DFT results

formula	symmetry	theory	remark	ΔE_mix vs. P4/mmm LaCdGa2Al4 and P4/mmm LaCdIn2Al4 [meV/atom]
LaCdInGaAl4	P4mm, #99	BEEF-vdW	doubtful: the cell and its end members may not have kept one structure	2.896